Calculated properties

formula, space group, case, theory, remark, result
4H-silicon carbide, P6_3mc, "O–Be complex (O(i)–Be(Si)), in its lowest form at each charge", HSE, its two charges lie on unlike sites or axes; not checked against measurements, transition level above valence band (0/-1) 1.41 eV; pressure coefficient of the transition level's height above the valence band (0/-1) 22 meV/GPa; pressure coefficient of the transition level's depth below the conduction band (0/-1) -20 meV/GPa
diamond cubic silicon, Fd-3m, "Pt interstitial defect, net spin 1 μB at charge +1 and 0 μB at charge 0", HISS, this method missed its lab check, transition level above valence band (+1/0) 0.16 eV; transition level below conduction band (+1/0) 1.26 eV
arsenic triselenide (As2Se3), C2/m, "Se-site I, on the 4i site with 3 As neighbours at a mean 2.58 Å", HSE, this method missed its lab check, transition level above valence band (+1/-1) 0.78 eV; transition level below conduction band (+1/-1) 0.25 eV
GaAl7N8, Cm, "Ce on Ga's site, an ordered alloy", r2SCAN with HSE06 band edges, less sure for a partly filled d or f shell; the host's gap may be too narrow; not checked against measurements, transition level above valence band (+1/0) 2.92 eV; transition level below conduction band (+1/0) 2.31 eV